Cd1 Ho1 Mn1 O6 Sc1 [F-43m, no. 216]
functional: r2SCAN+U
remark: 4f moments left out
maximum on-site magnetic moment: 2.47 Bohr magnetons
saturation magnetic polarisation J_s: 0.00 T
energy advantage of parallel spin alignment over the best alternative arrangement: -21 meV per magnetic atom